Task: estimate the HSE06 on r2SCAN geometries result for an O atom (bonded to 2 In and 2 Ga; 2.80 Å from the defect) at interstitial H (charge +1; as a hydroxyl; nearest metals Zn at 2.4 Å, In at 2.6 Å, In at 2.7 Å, In at 2.8 Å and In at 2.8 Å) in amorphous InGaZnO4 cooled from the melt at 3 K/ps (remark: such values missed their lab check; a learned potential made the glass).
Answer: quadrupole coupling C_Q of ¹⁷O -1.54 MHz

Q: What does DFT (r2SCAN) give for a C-for-O substitution (C_O) in monoclinic hafnium zirconate (HfZrO4) (Pc) (polar orthorhombic phase, Hf and Zr in alternate (001) planes, charge +2, at a 4-fold site of O, C1 symmetry, atom: the defect's C, with 2 O, 1 Hf and 2 Zr as neighbours)?
A: The single-atom (Einstein) wavenumber (stiffest axis, with all other atoms held) is 783 cm-1, the single-atom (Einstein) wavenumber (middle axis, with all other atoms held) is 712 cm-1 and the single-atom (Einstein) wavenumber (softest axis, with all other atoms held) is 492 cm-1.

Q: What does rev-vdW-DF2//r2SCAN+rVV10 give for the reaction [C5H14NSi]* + Hf(NMe2)4 → NMe2* + [C5H14NSi]Hf(NMe2)3* (Hf(NMe2)4 = tetrakis(dimethylamido)hafnium) at a full inhibitor layer of (dimethylamino)trimethylsilane (bound by SiMe3(NMe2) → SiC5H14N* + ½ H2; 2.0 per nm²), less one molecule per cell, on clean (0001) facet of Co (1.47 nm² cell) (remark: not checked against measurements; a structure isn't fully relaxed; from a constrained structure, not a true saddle)?
A: The transition-state energy (relative to the separated reactants) is 1.03 eV and the activation barrier (from the adsorbed state) is 2.05 eV.

Task: estimate the r2SCAN+rVV10 with PBEsol's Born charges and ε∞ result for perovskite-structured NdAlO3 (stress-free, space group R-3c, pseudocubic axes a ≤ b ≤ c, single domain at 0 K and fixed strain) (remark: functionals give different space groups).
Answer: static permittivity along a 22.9, static permittivity along b 23.0 and static permittivity along c 23.0